Calculated properties

We ran PBE on Sc6GaN7 (Immm) (remark: doubtful: the gap is so narrow that the bands may be inverted) and found that its average electron effective mass is 0.26 m_e.
When S3Sb4Se3 (P2/m) is calculated with r2SCAN+D3(BJ), the average electron effective mass is 0.19 m_e.
When NiPS3 (C2/m) (+1% biaxial strain parallel to (001), zero out-of-plane strain) is calculated with r2SCAN (remark: doubtful), the average electron effective mass is 1.82 m_e.
We ran PBEsol on Ge5N8Si (I-4) and found that its average electron effective mass is 0.26 m_e.
We ran PBE on the magnesium cadmium selenide MgCd3Se4 (Amm2) (uniaxial strain ε = -3% along [100]) and found that its average electron effective mass is 0.09 m_e.
We ran LAK on the lead hafnium titanium oxide Pb2HfTiO6 (R3m) and found that its average electron effective mass is 1.46 m_e.
When the sodium niobium oxide NaNbO3 (R3m) is calculated with PBEsol, the average electron effective mass is 0.68 m_e.
We ran PBEsol on Sr2BiTaO6 (I4/m) and found that its average electron effective mass is 0.55 m_e.
We ran AM05 on the barium magnesium fluoride Ba2MgF6 (P-3m1) and found that its average electron effective mass is 0.50 m_e.
As measured, unstrained Cu2O (cuprite, Pn-3m) has an electron mass of 0.99 m_e (polaron mass, before polaron correction). When the copper oxide Cu2O (Pn-3m) ((001) in-plane biaxial strain of +1.2%) is calculated with LDA, the average electron effective mass is 0.96 m_e.
We ran LDA (VWN) on MoSeTe (P6_3mc) and found that its average electron effective mass is 0.53 m_e.
We ran PBE+D3(BJ) on WMoS2Se2 (P3m1) (+2% uniaxial strain along [11-20]) (remark: doubtful) and found that its average electron effective mass is 0.56 m_e.